Co2AlSi [Fm-3m], neutral Si-on-Co antisite, 32-atom cell, from the pure elements by HSE06 (remark: doubtful: it includes the strain energy of another functional's geometry) => defect formation energy 3.0 eV